Crystal & Space group & System & Method & Remark & Result \\
\hline
Mg2STe & P3m1 & - & r2SCAN meta-GGA & - & shear modulus (Hill average) 16.61 GPa; Young's modulus (Hill average) 44.47 GPa; elastic constant C11 69.94 GPa; elastic constant C12 36.17 GPa; elastic constant C13 31.25 GPa; elastic constant C33 75.01 GPa \\
NiAs-type ScTe & P63/mmc & (11-20) surface, 6.1 Å film & HSE06 hybrid DFT & - & calculated band gap 0.00 eV \\
MnHgC4N4S4 & I-4 & S-site As (As_S), 1 in 8 & r2SCAN meta-GGA & - & net spin moment of the cell 11 μB; largest spin moment on one atom 4.118 μB \\
InAl4As2Sb3 (010) & Cm & 8.5 Å film & rMS-RPBEl & doubtful: it includes the strain energy of another functional's geometry & surface energy 0.49 J/m2 \\
Zn2OS (110) & I-42d & 5.2 Å film & HSE06 hybrid DFT & - & calculated smallest direct gap 3.189 eV \\
BaZnGe (11-20) & P6_3/mmc & 8.8 Å film & GGA-PBEsol & - & density of states within about 0.2 eV of the Fermi level 0.192 states/eV per atom \\
AgCuAl4 & P3m1 & - & r2SCAN+D3(BJ) & - & density of states within about 0.4 eV of the Fermi level 0.298 states/eV per atom \\
NiO2 & - & O-site N (N_O) in a sheet, 1 in 24 & GGA-PBEsol & doubtful & ionization potential 7.90 eV \\